First-principles data

- intermetallic IrCu [#221]: MACE-MPA-0 (machine-learned potential) compression modulus 230 GPa
- Ge5C3 [I-42m]: GGA-PBEsol compression modulus 138 GPa